Calculations on a neutral missing O atom (V_O) in tetragonal Ba₂Zr₂O₅ in P4/mmm, No. 123 with r²SCAN yield a total magnetic moment change ΔM upon vacancy formation of 0.00 Bohr magnetons.
Calculations on a neutral missing O atom (V_O) in tetragonal Ag₂BiO₄ in I4₁/a, No. 88 with r²SCAN yield a total magnetic moment change ΔM upon vacancy formation of -2.25 Bohr magnetons.